DFT results

| Crystal | Space group | System | Theory | Remark | Result | expt. |
|---|---|---|---|---|---|---|
| Ru3Ir | P-3m1, trigonal | - | r2SCAN | - | density of states N(E) averaged over approximately EF ± 0.4 eV 0.829 states/eV per atom | - |
| LiTi3S6 | P-3m1 | Zr substituting for Ti (site 2 of 2), 1 in 9 | PBE+D3(BJ) | doubtful | density of states N(E) averaged over approximately EF ± 0.4 eV 0.346 states/eV per atom | - |
| Mn4N | Pm-3m | - | optB88-vdW | doubtful | density of states N(E) averaged over approximately EF ± 0.4 eV 0.943 states/eV per atom; spin polarization near EF 43.50 %; largest local magnetic moment (spin contribution) 3.091 Bohr magnetons | ordered moment = 3.85 μB (perovskite type, for Mn, Mn(e) site, antiparallel to Mn(f)) |
| VWCrN3 | P3m1 | C substituting for N (next to 3 Cr and 3 W), 8.33% C | PBEsol | - | density of states N(E) averaged over approximately EF ± 0.4 eV 0.560 states/eV per atom | - |
| hexagonal pentatitanium trisilicide | - | - | PBEsol | - | density of states N(E) averaged over approximately EF ± 0.4 eV 0.692 states/eV per atom | - |
| Si3CGe2 | P3m1, trigonal | Vac(C)^{0} center, supercell size: 24 atoms | optB88-vdW | - | density of states N(E) averaged over approximately EF ± 0.4 eV 0.189 states/eV per atom | - |
| Ag5CuSn2 | Pm | Pb substituting for Sn (site 1 of 2), 25% Pb | LDA | - | density of states N(E) averaged over approximately EF ± 0.4 eV 0.267 states/eV per atom | - |
| Zr2Ti3N5 | C2/m | - | revTPSS | - | density of states N(E) averaged over approximately EF ± 0.4 eV 0.408 states/eV per atom | - |
| MgOsO3 | R-3c, rhombohedral | - | PBE | - | density of states N(E) averaged over approximately EF ± 0.4 eV 0.581 states/eV per atom; isotropic shear modulus μ (Hill approximation) 62.13 GPa; Young's modulus E in the Hill approximation 168.9 GPa; elastic stiffness constant C11 369.9 GPa; elastic stiffness constant C12 215.4 GPa; elastic stiffness constant C13 159.8 GPa | - |
| chromium nitride | I4/mmm, tetragonal | Vac(Cr)^{0} center, supercell size: 32 atoms | PBE | doubtful | density of states N(E) averaged over approximately EF ± 0.4 eV 0.653 states/eV per atom; spin polarization near EF 3.40 % | - |
| rock-salt tantalum carbide | - | N(C) center, 1 out of 16 | optB88-vdW | - | density of states N(E) averaged over approximately EF ± 0.4 eV 0.306 states/eV per atom | - |
| Pd6Si2Ge | P-6, hexagonal | - | RPBE | - | density of states N(E) averaged over approximately EF ± 0.4 eV 0.223 states/eV per atom | - |
| BiSb3Te6 | Cm | neutral Bi-on-Sb antisite (site 3 of 3), 30-atom cell | PBE+D3 | - | density of states N(E) averaged over approximately EF ± 0.4 eV 0.182 states/eV per atom | - |
| Cd2AuAg | Fm-3m, cubic | Zn(Au) center, 12.5% Zn doping | AM05 | - | density of states N(E) averaged over approximately EF ± 0.4 eV 0.241 states/eV per atom | - |
| MgZrInC | P-6m2, hexagonal | In(Mg)^{0} center, supercell size: 32 atoms | r2SCAN | - | density of states N(E) averaged over approximately EF ± 0.4 eV 0.237 states/eV per atom | - |
| MoTiS3Te | P3m1, trigonal | - | PBEsol | doubtful | density of states N(E) averaged over approximately EF ± 0.4 eV 0.474 states/eV per atom; spin polarization near EF 9.11 % | - |